Simulation summary

[HSE06] monoclinic ZnWO4, Sc(Zn) center, 12.5% Sc substitution (remark: doubtful: a missing or small moment may come from starting with too little spin, or none): calculated widest DOS gap near the Fermi level EF = 4.328 eV, calculated electronic gap between occupied and empty levels = 0.000 eV
[optB88-vdW] ordered PbSe0.5Te0.5 in Pm, no. 6, Sb(Te) center (site 3 of 3), substitution level 1/6 (remark: doubtful: it includes the strain energy of another functional's geometry): energy of substitution = 1.27 eV
[HSE06] Ti2PdSiGe in Pmc21: average DOS within approximately ±0.4 eV of the Fermi level = 0.391 states/eV per atom, enthalpy of mixing ΔH_mix from the P4/mbm end members Ti2PdSi2 and Ti2PdGe2 = 2.201 meV/atom
[r2SCAN] Co2Ni3Pd3 in P2/m, no. 10: total magnetic moment per atom = 0.89 μB per atom